Compound  Space group  Method  Valence spin splitting [meV]  Valence spin splitting coefficient α [eV Å]  Conduction spin splitting [meV]  Conduction spin splitting coefficient α [eV Å]
Cu2 O2 Pb1  C2/c, no. 15  r2SCAN + SOC  0.00  0.00  0.00  0.00